According to r2SCAN+U, monoclinic Sr₂FeTaO₆ (space group P2₁/c) (at 600 K) has a median heat-carrier MFP of 1.4 nm, a median vg of heat-carrying phonons of 2.5 km/s and a median heat-carrier lifetime of 0.80 ps.
At the DFT-r2SCAN level, monoclinic Hf₃N₄ (hafnium(IV) nitride) (space group C2/m) (at 300 K) shows a median heat-carrier MFP of 34 nm, a median vg of heat-carrying phonons of 2.9 km/s and a median heat-carrier lifetime of 13 ps.